DFT results

CaMgGe (F-43m) by r2SCAN → conduction-band effective mass 0.36 m₀
NiCu2 (Fm-3m), Mn substituting for Ni, 1 in 8 by r2SCAN (remark: doubtful: the moment doesn't fit the electron count, so bands are partly filled on this k-mesh) → cell spin magnetic moment 3.844 μ_B, largest local spin magnetic moment μ$_{spin}$ 3.993 μ_B